Simulation summary

Formula  Space group  Method  Density of states at the Fermi level [per eV per atom]
Sr2PtSi3  P6/mmm  DFT (r2SCAN)  0.41